Compound; Space group; Method; Result
Ag4SiS4; C2, monoclinic; HSE06 hybrid DFT; "optical dielectric constant 6.62; optical refractive index 2.57; birefringence magnitude 0.265; below-gap reflectance 0.194; electronic polarizability αe 28.9 Å³ per formula unit"
BaMn(SO4)2; R-3, rhombohedral; r2SCAN+U and HSE06; "optical dielectric constant 2.72; phonon contribution to the static permittivity 5.49; optical refractive index 1.65; birefringence magnitude 0.023; below-gap reflectance 0.060; electronic polarizability αe 13.7 Å³ per formula unit"